When the recoil ejection of TiO from the surface of initially bare TiN(100), then modified (added O: 1.4 per nm²) (kick along the outward normal to the group TiO as a whole, which has 5 Ti-N bonds to the surface and whose Ti lies 1.66 Å below the highest atom, 0.71 nm² cell at 0 K, one trajectory after a recoil of 7.891 eV) is calculated with r2SCAN molecular dynamics, the atomic-sphere magnetic moment of the TiO group at t = 167.54 fs is 1.13 Bohr magnetons.